First-principles data

With r2SCAN, we obtain for the Br–vacancy complex in Rh in Fm3̄m, no. 225 (equilibrium vacancies, 1 bar HBr + 1 bar H₂, compound formation excluded) (remark: not checked against measurements) a common logarithm of the equilibrium Br-to-host atom ratio in solid solution at 100 °C of -50.6, a common logarithm of the equilibrium Br-to-host atom ratio in solid solution at 400 °C of -29.8 and a common logarithm of the equilibrium Br-to-host atom ratio in solid solution at 800 °C of -20.1.
With r2SCAN, we obtain for an O atom (of a hydroxyl; neighbours In at 2.07 Å (which has 4 O), In at 2.18 Å (5 O); H at 0.981 Å; 0.98 Å from the defect) at interstitial H (charge +1; as a hydroxyl; nearest metals In at 2.6 Å, In at 2.7 Å, Ga at 2.8 Å, In at 2.8 Å and Ga at 2.9 Å) in In-Ga-O in the amorphous phase (In:Ga at. ratio 1:1) (remark: such values missed their lab check; a learned potential made the glass; the sign means little, as η is near 1) an oxygen-17 quadrupolar coupling C_Q of 5.33 MHz and a ηQ of 0.97.
With RPBE//r2SCAN+rVV10, we obtain for the ligand transfer F* + NbCl5 → Cl* + NbFCl4, which hands Cl to a top Hf atom (originally bonded to 5 F and 1 O) on a-HfO₂ with an areal fluorine density of 6.7×10¹⁴ cm⁻² (1.19 nm^2 surface supercell) (remark: r2SCAN+rVV10 missed its lab check on barriers; a higher saddle may lie on the way; a lower path may exist; one patch of a glass that a learned potential made; the barrier may be largely the molecule's release from another site; the ligand ends on another atom; the surface is metastable, as it has a lower form) an Ea,overall (largest rise from any state to a later one, incl. desorption) of 1.17 eV.
With r2SCAN+rVV10, we obtain for an orthorhombic (Pca2_1) Hf₀.₅Zr₀.₅O₂(001) ferroelectric capacitor with Ti-terminated TiN(111) electrodes at zero bias (8 cation planes thick, ordered alloy, rock-salt TiN strained to fit the film, abrupt single-domain model, polarization counted from cubic fluorite, polarized from bottom to top, with one O vacancy between cation planes 7 and 8 from the bottom, on a site that is fourfold in the bulk, one per 79 Å², neutral cell, planes counted from the interface that the polarization points away from) (remark: not checked against measurements; the film became distorted at an interface) a cation–anion polar displacement along the film normal in cation plane 2 of 0.26 Å, a cation–anion polar displacement along the film normal in cation plane 3 of 0.27 Å, a cation–anion polar displacement along the film normal in cation plane 4 of 0.27 Å, a cation–anion polar displacement along the film normal in cation plane 5 of 0.27 Å, a cation–anion polar displacement along the film normal in cation plane 6 of 0.27 Å and a cation–anion polar displacement along the film normal in cation plane 7 of 0.18 Å.